{"compound": "LiBeSb", "space_group": "#36", "system": "Hg_Li defect, 1 in 8", "method": "HSE06", "calculated widest gap near the Fermi level [eV]": 0.633, "calculated gap between filled and empty levels [eV]": 0.000}
{"compound": "Cs2LiAlCl6", "space_group": "#164", "system": "Sn_Al defect, 25% Sn", "method": "PBEsol", "net spin moment of the cell [μB]": 1, "largest spin moment on one atom [μB]": 0.281}
{"compound": "D022 NbAl3", "system": "Sn_Nb defect, 1 in 9", "method": "r2SCAN", "density of states within about 0.4 eV of the Fermi level [states/eV per atom]": 0.274}
{"compound": "IrPdPtAgO6", "space_group": "R3", "method": "MS1", "calculated band gap [eV]": 0.00}
{"compound": "BaSr2InO", "space_group": "#123", "method": "EV93", "density of states within about 0.4 eV of the Fermi level [states/eV per atom]": 0.664}
{"compound": "InGaAlN3", "space_group": "#186", "system": "Ti_In defect, 1 in 8", "method": "HSE06", "calculated widest gap near the Fermi level [eV]": 1.896, "calculated gap between filled and empty levels [eV]": 0.000}
{"compound": "Au4In3Sb3", "space_group": "#156", "system": "Cd_Au defect (site 3 of 4), 25% Cd", "method": "MS2", "density of states within about 0.4 eV of the Fermi level [states/eV per atom]": 0.418}
{"compound": "IrAl2", "space_group": "#189", "method": "r²SCAN+SOC", "density of states within about 0.2 eV of the Fermi level [states/eV per atom]": 0.229}